Simulation summary

- Ca2Cu7S8 (R-3m), nonmagnetic calculation: r2SCAN calculated density 4.51 g/cm³, cohesive energy per atom 3.92 eV per atom, Fermi-level density of states 0.16 per eV per atom
- Hg11Ga4P4Cl16 (C2/m): r2SCAN+rVV10 calculated density 5.25 g/cm³, decomposition energy (negative if stable) -42 meV per atom, cohesive energy per atom 2.46 eV per atom
- LiCoFe4O8 (R3m): r2SCAN calculated density 5.05 g/cm³, cohesive energy per atom 4.86 eV per atom
- LaRu2B6 (Immm): PBE calculated density 7.23 g/cm³, cohesive energy per atom 6.56 eV per atom, Fermi-level density of states 0.35 per eV per atom
- manganese ditelluride (MnTe2) (R-3m): r2SCAN+rVV10 calculated density 5.94 g/cm³, decomposition energy (negative if stable) 47 meV per atom, cohesive energy per atom 3.19 eV per atom, Fermi-level density of states 0.46 per eV per atom; vs experimental value: MnTe2 (Pa-3): density = 6.15 g/cm³ (from lattice constant)
- Rb2CdSi4S10 (I-4): r2SCAN+rVV10 calculated density 2.51 g/cm³, decomposition energy (negative if stable) 4 meV per atom, cohesive energy per atom 4.10 eV per atom; vs experimental value: Rb2CdSi4S10 (orthorhombic): density = 2.634 g/cm³ (single crystal, calculated from X-ray cell)
- Pr3BiTe3 (R3c): PBE calculated density 7.49 g/cm³, decomposition energy (negative if stable) 2 meV per atom
- Ag3I2Br (P-3m1): r2SCAN+rVV10 calculated density 6.88 g/cm³, decomposition energy (negative if stable) 13 meV per atom, cohesive energy per atom 2.63 eV per atom
- Mn3Co3As2S (P-62m): PBE calculated density 7.90 g/cm³, decomposition energy (negative if stable) 76 meV per atom, cohesive energy per atom 4.20 eV per atom, Fermi-level density of states 0.46 per eV per atom
- MnSi2P4 (Cm): PBE calculated density 3.51 g/cm³, decomposition energy (negative if stable) 82 meV per atom, cohesive energy per atom 4.07 eV per atom, Fermi-level density of states 0.29 per eV per atom
- double perovskite La2NiMoO6: r2SCAN calculated density 6.96 g/cm³, decomposition energy (negative if stable) 107 meV per atom, cohesive energy per atom 6.27 eV per atom
- Cs5I4Br (P4/mmm): r2SCAN+rVV10 calculated density 4.62 g/cm³, decomposition energy (negative if stable) 5 meV per atom, cohesive energy per atom 2.97 eV per atom
- Pa2Rh2Sn (P4/mbm): r2SCAN calculated density 12.42 g/cm³, cohesive energy per atom 6.23 eV per atom, Fermi-level density of states 0.696 per eV per atom
- Co2NiGa (P4/mmm): r2SCAN calculated density 8.94 g/cm³, decomposition energy (negative if stable) 89 meV per atom, cohesive energy per atom 4.35 eV per atom, Fermi-level density of states 0.87 per eV per atom
- Cs2Os2O9 (Cm): r2SCAN calculated density 5.01 g/cm³, cohesive energy per atom 4.64 eV per atom
- cinnabar-type mercuric telluride: r2SCAN+rVV10 calculated density 8.84 g/cm³, decomposition energy (negative if stable) 9 meV per atom, cohesive energy per atom 1.78 eV per atom; vs experimental value: HgTe (F-43m): density = 8.079 g/cm³ (single crystal, 290 K), cohesive energy = 295 kJ/mol (heats of formation)
- AuTe2Br (Cmcm): r2SCAN+D4 calculated density 7.69 g/cm³, decomposition energy (negative if stable) -41 meV per atom, Fermi-level density of states 0.08 per eV per atom
- LaPd3O6 (C2/m): r2SCAN calculated density 6.26 g/cm³, decomposition energy (negative if stable) 204 meV per atom, cohesive energy per atom 4.49 eV per atom
- CsAs2F7 (P2/c): PBEsol calculated density 3.46 g/cm³
- sodium disulfate (Na2S2O7) (C2): r2SCAN calculated density 1.89 g/cm³, decomposition energy (negative if stable) 53 meV per atom, cohesive energy per atom 4.24 eV per atom; vs experimental value: Na2S2O7 (P-1): density = 2.658 g/cm³ (298 K)
- LiFe2OF5 (Cm): PBE+U calculated density 3.36 g/cm³
- LiH2PO4 (P21): r2SCAN calculated density 2.28 g/cm³, decomposition energy (negative if stable) 65 meV per atom, cohesive energy per atom 4.52 eV per atom; vs experimental value: LiH2PO4 (Pna21): density = 2.03 g/cm³
- MnAg2Au2 (C2/m): PBE calculated density 12.81 g/cm³, decomposition energy (negative if stable) 43 meV per atom, cohesive energy per atom 3.03 eV per atom, Fermi-level density of states 0.34 per eV per atom
- BaTa2Se4 (Cmm2): r2SCAN+rVV10 calculated density 7.81 g/cm³, decomposition energy (negative if stable) 33 meV per atom, cohesive energy per atom 5.55 eV per atom